DFT results

Ti5SiO12 (space group P1); MACE-MPA-0 (machine-learned potential); V/N: 18.9 Å^3/atom
VTaGe (space group P-62m); MACE-MPA-0 (machine-learned potential); V/N: 15.2 Å^3/atom
MoPt2-type WPt2; SevenNet-l3i5 (machine-learned potential); V/N: 15.6 Å^3/atom
Si2PN (space group P2/m); r²SCAN; V/N: 16.4 Å^3/atom
LaPd3Ni2 (space group P6/mmm); MACE-MPA-0 (machine-learned potential); V/N: 17.3 Å^3/atom
Ir5Ni (space group P4/mmm); r²SCAN; V/N: 13.7 Å^3/atom
Zn2SnSe4 (space group P-42m); HSE06; V/N: 25.8 Å^3/atom
LiFePb2O6 (space group C2/c); PET-OMat-S (machine-learned potential) (remark: not the ground state); V/N: 13.8 Å^3/atom
MgAuSb (space group F-43m); SevenNet-l3i5 (machine-learned potential); V/N: 23.5 Å^3/atom
Rb2Li4Br5Cl (space group C2); HSE06; V/N: 27.2 Å^3/atom
Pb2Cl5F (space group I4mm); PET-MAD-S 1.6 (machine-learned potential); V/N: 35.5 Å^3/atom
Pd5AuIn2 (space group I4/mmm); GGA-PBEsol; V/N: 16.0 Å^3/atom
Si2GeO6 (space group C2); HSE06; V/N: 13.4 Å^3/atom
SrGa2Al (space group Pnma); GGA-PBEsol; V/N: 22.3 Å^3/atom
Mg2BiN (space group R-3m); PET-MAD-S 1.6 (machine-learned potential); V/N: 17.6 Å^3/atom
Pb4Cd2TeSSe4 (space group C2); HSE06; V/N: 27.8 Å^3/atom
Ca3Ni4In4 (space group I-43m); GGA-PBEsol; V/N: 20.7 Å^3/atom
NaCu2CaYS4 (space group P-42m); GGA-PBEsol; V/N: 22.9 Å^3/atom
AuPO4 (space group C2/c); HSE06; V/N: 14.6 Å^3/atom
Pd2Cu3Ag2 (space group Cm); PET-OMat-S (machine-learned potential); V/N: 14.6 Å^3/atom
Hf6PtSe2 (space group P-62m); PET-MAD-S 1.6 (machine-learned potential); V/N: 19.5 Å^3/atom
Au9Cu2Ag (space group Cmmm); EAM (force field); V/N: 16.1 Å^3/atom
K2HOBr (space group P21/m); GGA-PBEsol; V/N: 22.4 Å^3/atom
Ta2TiW3Mo10 (space group Pmmm); EAM (force field); V/N: 16.1 Å^3/atom
Hf4CN (space group I41md); r²SCAN; V/N: 15.8 Å^3/atom
YNi4GaAl2 (space group R-3m); MACE-MPA-0 (machine-learned potential); V/N: 14.7 Å^3/atom
Ga4SbAs3 (space group Amm2); GGA-PBEsol; V/N: 25.8 Å^3/atom
SrZnAsF (space group P4/nmm); r²SCAN; V/N: 19.2 Å^3/atom
Ba2MnB2O6 (space group C2/m); GGA-PBEsol (remark: not the ground state); V/N: 12.7 Å^3/atom
Nb2Mn3Ge (space group P63/mmc); GGA-PBEsol; V/N: 13.3 Å^3/atom
SrIr2O6 (space group P-31m); r²SCAN; V/N: 14.1 Å^3/atom
Ni5Ge (space group C2/m); GGA-PBEsol; V/N: 10.7 Å^3/atom